Computed values

The (001) surface of Li2Co3Al4 (I4/mmm) was studied in r2SCAN, where its specific surface energy equals 0.41 J m-2.

RbY3F10 (#225) was studied in r2SCAN, where its ΔEf equals -4.30 eV/atom.

a (110)-oriented TbYPt6 surface (#225) was studied in r²SCAN+rVV10, where its specific surface energy equals 2.27 J m-2.

Within r2SCAN, the (01-15) surface of Lu27In7ZrN35 (R3) is found to have a specific surface energy of 2.13 J m-2.

Ni18Rh2O21 (#12) was studied in r²SCAN+U, where its cell volume per atom equals 9.4 Å^3/atom.

Within r²SCAN+rVV10, Ta2Ni7Te (#107) is found to have a mass per unit volume of 10.97 g/cm^3, a decomposition energy ΔEd (compound minus competing phases) of 16 meV/atom, a cohesive energy Ec of 5.66 eV/atom and a D(EF) of 0.40 per eV per atom.

Within r²SCAN+rVV10, HfCl2 (#194) is found to have a cell volume per atom of 20.7 Å^3/atom.

Within HSE06, Be3Al2Si3As8 (#81) (spin-restricted) is found to have a calculated min. direct gap of 1.66 eV and a mass per unit volume of 4.00 g/cm^3.

Sc3AsS3 (Pm-3m) was studied in r2SCAN, where its incompressibility equals 90 GPa.

Within r2SCAN, an O_{i} center in Sr2Zn3O5 (#71) (remark: may include the filling of a band) is found to have an E_bind (single O interstitial) of 0.26 eV.

Cd3Te2Se (#9) was studied in r²SCAN+rVV10, where its mass per unit volume equals 5.73 g/cm^3, its decomposition energy ΔEd (compound minus competing phases) equals 7 meV/atom and its cohesive energy Ec equals 2.52 eV/atom.

Na2Ba7Si2S7 (P21/m) was studied in r2SCAN, where its mass per unit volume equals 3.71 g/cm^3 and its cohesive energy Ec equals 4.44 eV/atom.

YZnAsS (#160) was studied in HSE06+D3, where its calculated min. direct gap equals 2.00 eV, its calculated band gap with SOC equals 0.52 eV, its mass per unit volume equals 4.84 g/cm^3 and its decomposition energy ΔEd (compound minus competing phases) equals 81 meV/atom.

Within r2SCAN, the (110) surface of Y3Ge8 (Immm) is found to have a specific surface energy of 0.80 J m-2.

Within GW (G₀W₀@r²SCAN), Be4TeS3 (#31) (start: r²SCAN) is found to have a calculated bandgap energy of 4.50 eV.

Within r2SCAN, Pt2Zn (#51) is found to have a cell volume per atom of 14.6 Å^3/atom.

KY6O6 (#139) was studied in r²SCAN+rVV10, for its lowest face, where its E_surf equals 0.39 J m-2 and its workfunction ϕ equals 1.52 eV.

Within r2SCAN, a (111)-oriented RuSbTe surface (#62) (remark: perhaps lowered by a distortion) is found to have a specific surface energy of 0.65 J m-2.

a (331)-oriented ZrTiCo4 surface (#216) was studied in r2SCAN, where its specific surface energy equals 2.47 J m-2.

Ni2Ge (C2/m) was studied in r2SCAN (remark: the magnetic order is undecided), where its largest atomic magnetic moment equals 0.16 μ_B, its saturation magnetization equals 0.05 T, its Fermi-level spin polarization magnitude equals 0.00 % and its energy by which FM order is favored over the best competing order equals 1.8 meV per magnetic atom.

Within r²SCAN+rVV10, LiZn2InTe4 (#17) is found to have a ΔEf of -0.63 eV/atom.

Within r2SCAN, Pd2Pt3 (R-3m) is found to have a mass per unit volume of 17.53 g/cm^3, a decomposition energy ΔEd (compound minus competing phases) of 25 meV/atom, a cohesive energy Ec of 5.06 eV/atom and a D(EF) of 1.68 per eV per atom.

Within r2SCAN, Sr2PtO4 (#55) is found to have a rigidity modulus of 50 GPa and an elastic modulus of 130 GPa.

a (100)-oriented Co9GeSi2 surface (#59) was studied in r2SCAN, where its specific surface energy equals 1.92 J m-2.